DFT results

| crystal | space group | system | method | remark | result |
|---|---|---|---|---|---|
| In$_{2}$Sn$_{5}$ | Immm | (100) slab, t$_{film}$ = 8.5 Å | GGA-PBEsol | doubtful | near-Fermi-level density of states (DOS, window half-width ≈ 0.2 eV) 0.484 states/eV per atom |
| SrInP | P4/nmm | (100) surface, 8.6 Å film | TM | - | near-Fermi-level density of states (DOS, window half-width ≈ 0.2 eV) 0.336 states/eV per atom |
| ScZrTi2P2 | I4mm | (100) surface, 3.7 Å film | DFT-LDA | - | near-Fermi-level density of states (DOS, window half-width ≈ 0.2 eV) 1.694 states/eV per atom |
| V$_{3}$SiC | Cmcm | (110) slab, t$_{film}$ = 8.6 Å | GGA-PBEsol | - | near-Fermi-level density of states (DOS, window half-width ≈ 0.2 eV) 0.776 states/eV per atom |
| LaRh$_{2}$Si$_{2}$N | I4/mmm | - | GGA-PBEsol | - | near-Fermi-level density of states (DOS, window half-width ≈ 0.2 eV) 0.380 states/eV per atom; shear modulus (VRH average) 76.58 GPa; isotropic Young's modulus in the Voigt–Reuss–Hill (VRH) scheme 201.1 GPa; C$_{11}$ 245.5 GPa; C$_{12}$ 145.3 GPa; C$_{13}$ 123.7 GPa |
| Nb$_{2}$Co$_{7}$ | - | (001) film, ≈12 Å thick, Co → Ni substitution at the outermost Co sites | r²SCAN | doubtful | near-Fermi-level density of states (DOS, window half-width ≈ 0.2 eV) 0.923 states/eV per atom; spin polarization P close to the Fermi level -23.74 %; largest local magnetic moment (spin contribution) 1.711 μB |
| Pd$_{3}$AuSn$_{6}$ | R$\bar{3}$m | (11$\bar{2}$0) slab, t$_{film}$ = 8.8 Å | TM | doubtful | near-Fermi-level density of states (DOS, window half-width ≈ 0.2 eV) 0.450 states/eV per atom |
| CaNi$_{2}$Cu$_{4}$ | I4/mmm | (100) slab, t$_{film}$ = 9.3 Å | vdW-DF-cx | - | near-Fermi-level density of states (DOS, window half-width ≈ 0.2 eV) 0.666 states/eV per atom |